| compound | symmetry | case | functional | remark | result |
|---|---|---|---|---|---|
| cubic Ba2NbRuO6 (barium niobium ruthenium oxide) | Fm-3m, #225 | - | DFT (PBE) | - | a-axis lattice constant 8.145 Å |
| orthorhombic Ta2O5 (tantalum oxide) | Cmmm, #65 | (010) surface plane, film thickness 6.6 Å | DFT (PBE) | - | VBM depth below vacuum 5.61 eV |
| orthorhombic In3PAsSb | Imm2, #44 | - | TPSS | doubtful: it includes the strain energy of another functional's geometry | E_form -0.12 eV per atom |
| rhombohedral CsRbF2 (cesium rubidium fluoride) | R-3m, #166 | (11-20) surface plane, film thickness 8.4 Å | DFT (PBE) | - | calculated E_g^dir 4.281 eV |